- KInTe₂ (I4/mcm, #140): DFT (r2SCAN) (remark: no self-trapped carrier was found) hole self-trapping energy 0.00 eV
- Ni₅Cu₄ (I4/mmm, #139), (3 0 1) slab: the study of adsorption in BEEF-vdW (on RPBE's structures) spread of the adsorption energy of COOH over BEEF-vdW's ensemble 0.21 eV, spread of the adsorption energy of COOH less that of HCOO over BEEF-vdW's ensemble 0.17 eV, spread of the adsorption energy of HCOO over BEEF-vdW's ensemble 0.26 eV
- Mg₂VRh₅B₂ (P4/mbm, #127), (1 0 0) slab: r²SCAN+rVV10 surface energy 2.45 J/m²
- Y₆AgS₄ (Cmcm, #63): DFT (r2SCAN) (remark: another defect is cheaper) energy of the cheapest swap of two unlike atoms 3.27 eV
- low clinoenstatite MgSiO₃, interstitial S: the study of a defect (r²SCAN, against HSE06's band edges) defect's formation energy in mid-gap, under the growth that favours it 4.99 eV, interstitial's formation energy in mid-gap, from its element 4.99 eV
- Ga₃SiCN₃ (Pm, #6), (0 1 0) slab: r²SCAN+rVV10 surface energy 2.45 J/m²
- Nb₄GaC₃ (P6₃/mmc, #194), spin-restricted: DFT (r2SCAN) volume 12.9 Å³ per atom
- SnGeO₄ (Cmmm, #65), interstitial Cu: r²SCAN, against HSE06's band edges defect's deepest level, from the nearer band edge 0.65 eV
- CaNi₃ (P6₃/mmc, #194): DFT (r2SCAN) (remark: the magnetic order is undecided) net moment 0.25 μB per atom
- ZrO₂ (Pca2₁, #29), Bi-for-Zr substitution: the study of a defect (r²SCAN, against HSE06's band edges) defect's formation energy in mid-gap, under the growth that favours it 0.51 eV, defect's formation energy in mid-gap on its cheapest site, under the growth that favours it 0.51 eV
- Zn₂Co₃O₈ (P6₃mc, #186): r²SCAN+U volume 9.8 Å³ per atom
- Ca₆ZrO₈ (Fm3̄m, #225), (2 1 1) slab: the study of adsorption in HSE06 (starting from r²SCAN's structures) adsorption energy of H2O by HSE06 -1.05 eV, adsorption energy of NH3 by HSE06 -1.16 eV, adsorption energy of H2O less that of NH3 by HSE06 0.11 eV
- MgTi₃N (Pm3̄m, #221), (1 0 0) slab: DFT (r2SCAN) adsorption energy of H by r2SCAN -0.90 eV
- Ba₈PbZn₁₅O₂₄ (Fmm2, #42): r²SCANh computed band gap with spin-orbit coupling 2.40 eV, density 6.79 g/cm³, energy above competing phases 66 meV/atom
- Hf₃NiGe₃ (C2/m, #12): DFT (r2SCAN) volume 16.9 Å³ per atom
- BaSrInSbO₆ (F4̄3m, #216): DFT (r2SCAN) shear modulus 88 GPa, Young's modulus 221 GPa
- SrO₂ (C2/c, #15): r²SCAN+rVV10 density 4.54 g/cm³, energy above competing phases 9 meV/atom, cohesive energy 4.70 eV/atom [measured: SrO2 (I4/mmm): density = 4.78 g/cm³]
- ZrCoZn (Imma, #74), (0 1 0) slab, slab: large: learned potential, on a structure that it relaxed and DFT didn't adsorption energy of H by a learned potential, on a structure that it relaxed and DFT didn't -0.95 eV
- Ag₂Al₂TeSe₃ (C2, #5): r²SCAN+rVV10 bulk modulus 57 GPa
- ScAg₄ (I4/m, #87), dilute solid solution of copper: DFT (r2SCAN) heat of solution of Cu 0.27 eV, heat of solution of Cu at saturation 0.37 eV, change of volume by one atom of Cu -5.2 Å³, excess of the heat at saturation over that from the element 0.10 eV
- BaPtAs2 (Cmcm): DFT (r2SCAN) shear modulus 29 GPa, Young's modulus 74 GPa
- Co₅Al (P6̄2m, #189): DFT (r2SCAN) largest atomic moment 1.85 μB, magnetisation 1.48 T, size of the spin polarisation at Fermi level 47 %, lead of parallel spins over the best other order 103 meV per magnetic atom
- AgAlSnS₄ (P4₁22, #91), (1 1 1) slab: DFT (r2SCAN) surface energy 0.48 J/m²
- Sc₆Cu₂O (P2₁/c, #14), (1 0 3̄) slab: DFT (r2SCAN) work function 3.61 eV